gaseous Ge(allyl)Cl3⁻ (doublet, anion of: (allyl)trichlorogermane) was studied in ωB97X-D3(BJ), where its smallest Cl-Ge-allyl angle equals 87 degrees and its largest Cl-Ge-allyl angle equals 125 degrees.